Crystal & Space group & Theory & Result \\
\hline
orthorhombic Cu4Tm3Si4 & Immm, no. 71 & DFT-r2SCAN & nearest neighbours (Si–Si) 2.40 Å; nearest neighbours (Cu–Si) 2.42 Å; nearest neighbours (Tm–Si) 2.88 Å; nearest neighbours (Tm–Cu) 2.90 Å \\
orthorhombic Rh4TmB4 & Ccce, no. 68 & DFT-r2SCAN & volume 11.5 Å³ per atom \\
triclinic AlAg7F12 & P-1, no. 2 & DFT-r2SCAN & largest spin moment within a sphere 0.42 μB \\
YPd4Zn2Al & R-3m & DFT-r2SCAN & formation energy -0.74 eV per atom \\